Calculated properties

compound	symmetry	theory	volume-normalised absorption cross-section of a small spherical particle in water over 400–700 nm [μm²/μm³]	volume-normalised absorption cross-section of a small spherical particle in water over 700–1350 nm [μm²/μm³]
AlZn₆PtBa₂	#166	r2SCAN	20	5.0
RuVTa	#107	r2SCAN	8.3	4.4
Fe₂Ta₂Y	#139	r2SCAN	11	4.7
Zn₂Au₈Ca	#12	r2SCAN	19	3.4
SrAlGe3	I4mm	r2SCAN	11	3.5
Zr2AuZn6	P-3m1	r2SCAN	16	5.3
ordered Zr₀.₈Ti₀.₂	#72	r2SCAN	12	4.0
BiPd₆Nb	#123	r2SCAN	11	3.7
PtSr₂Br	#11	r2SCAN+rVV10	20	11
CoWNb	#70	r2SCAN	9.8	3.5
Au₂Ag	#141	r2SCAN	35	0.78
ZnAgMg	#74	r2SCAN	13	2.6
Ca3ScGa4	P4/mmm	r2SCAN	20	6.4
LiO₂	#71	r2SCAN	25	16
Rh₃Zr₂Hf₃	#71	r2SCAN	16	4.2
PtCaSr	#62	r2SCAN	35	5.1
Zn₇Mg₂La₃	#166	r2SCAN	18	4.4
Zn₃RuMg₂	#166	r2SCAN	12	6.1
Al₃ZnSc₃Ge₂	#189	r2SCAN	11	3.9
Zn₅Au₂Ag	#139	r2SCAN	13	2.2
SnNi₄La₂Sb₃	#115	r2SCAN	17	7.8
Os₃W	#194	r2SCAN	8.0	4.4
CeRh3	Pm-3m	r2SCAN	12	3.0
Ag₂Ca₃Si₄	#12	r2SCAN	14	7.6